{"compound": "Mo2Ta2O11", "space_group": "R-3m, rhombohedral", "method": "r2SCAN+rVV10", "crystal density [g/cc]": 5.30, "decomposition energy (negative if stable) [meV atom⁻¹]": 16, "E_coh per atom [eV/atom]": 6.56}
{"compound": "Sc6AsS3", "space_group": "C2/m, monoclinic", "method": "DFT (r2SCAN)", "crystal density [g/cc]": 3.57, "decomposition energy (negative if stable) [meV atom⁻¹]": 47, "E_coh per atom [eV/atom]": 5.15, "total DOS at the Fermi energy [per eV per atom]": 0.40}
{"compound": "beta-Li3PO4", "method": "r2SCAN+rVV10", "crystal density [g/cc]": 2.54, "decomposition energy (negative if stable) [meV atom⁻¹]": -155, "E_coh per atom [eV/atom]": 5.09, "expt.": "density 2.46 g/cm³ (lithiophosphate, measured specific gravity)"}
{"compound": "chalcopyrite AlAgSe2", "method": "r2SCAN+rVV10", "crystal density [g/cc]": 5.01, "decomposition energy (negative if stable) [meV atom⁻¹]": -39, "E_coh per atom [eV/atom]": 3.79, "expt.": "density 5.07 g/cm³ (chalcopyrite, X-ray)"}
{"compound": "TlEr", "space_group": "Pm-3m, cubic", "method": "DFT (r2SCAN)", "crystal density [g/cc]": 11.79, "decomposition energy (negative if stable) [meV atom⁻¹]": 24, "total DOS at the Fermi energy [per eV per atom]": 0.72}
{"compound": "Ruddlesden-Popper TiSr2O4", "method": "vdW-DF3-opt2", "crystal density [g/cc]": 5.03, "decomposition energy (negative if stable) [meV atom⁻¹]": -10, "expt.": "density 4.7 g/cm³"}
{"compound": "InTm3C", "space_group": "Pm-3m, cubic", "method": "DFT (r2SCAN)", "crystal density [g/cc]": 9.45, "decomposition energy (negative if stable) [meV atom⁻¹]": -169, "total DOS at the Fermi energy [per eV per atom]": 0.07}
{"compound": "RbBiTe2", "space_group": "R-3m", "method": "r2SCAN+rVV10", "crystal density [g/cc]": 5.97, "decomposition energy (negative if stable) [meV atom⁻¹]": -38, "E_coh per atom [eV/atom]": 2.82}